{"compound": "amorphous hydrogenated silicon carbide (a-SiC:H) containing 42 at.% hydrogen (Si₄₀C₄₄H₆₀ model)", "system": "reaction Si-H + CH3OH → Si-OCH3 + H2 of one molecule with one Si-H bond, at one 1.49 Å bond picked for a low transition state, with the attacked Si bonded to 1 H and 3 C, and the leaving H to 1 Si, with the molecule beside it, before it reacts", "method": "r²SCAN+rVV10", "remark": "the glass is a bond-switching model", "distance from the attacked Si to the leaving H [Å]": 1.50, "distance from the attacked Si to the molecule's O [Å]": 3.63, "distance from the molecule's O to the transferred H [Å]": 0.97, "distance from the leaving H to the transferred H [Å]": 2.09}